Computed values

| Formula | Symmetry | Case | Method | Remark | Net spin moment of the cell [μB] | Largest spin moment on one atom [μB] |
|---|---|---|---|---|---|---|
| W<sub>4</sub>S<sub>3</sub>Se<sub>3</sub>Te<sub>2</sub> | No. 156 | Cl-for-Te substitution (site 1 of 2), 1 in 6 | rev-vdW-DF2 | doubtful | 0.182 | 0.030 |